DFT results

r²SCAN gives Ce2Co7B3 (P6/mmm, no. 191) a density of 8.61 g/cm3.